Calculated properties

compound & space group & functional & calculated band gap [eV] \\
\hline
Al5HfTaTi & No. 123 & HSE06 hybrid DFT & 0.00 \\